formula & case & theory & remark & result \\
\hline
HfO$_2$ in the tetragonal P42/nmc phase with 6.25% tin substitution on the cation sublattice & clamped to the polar phase's (111) plane at -2% biaxial strain, in its own lowest orientation, one quasi-random Hf30Sn2O64 cell & r2SCAN+rVV10 & the tetragonal cell is distorted, and is tetragonal only on average & average effective coordination number of Sn 5.5; mean bond distance of Sn to its bonded neighbours 2.076 Å; average effective coordination number of Hf 6.3; mean bond distance of Hf to its bonded neighbours 2.120 Å; average effective coordination number of O 3.2; mean bond distance of O to its bonded neighbours 2.121 Å \\
anatase TiO2 with 1 Sn for Ti in 8 formula units & (001) film at -2% biaxial strain, space group P-42m & r2SCAN+rVV10 & not checked against measurements; its symmetry isn't settled & effective CN of Sn atoms 5.9; maximum displacement d$_{max}$ of Sn from its ideal site 0.00 Å; maximum displacement d$_{max}$ of O from its ideal site 0.14 Å \\